| crystal | case | functional | rhodium–ammonia bond length [angstrom] | min. Rh–water bond length [angstrom] | longest Rh–O(aqua) distance [angstrom] |
|---|---|---|---|---|---|
| [Rh(NH3)2(H2O)4]3+ in water | octahedral, spin multiplicity 1 | B3LYP-D4/C-PCM with no outer waters | 2.030 | 2.051 | 2.101 |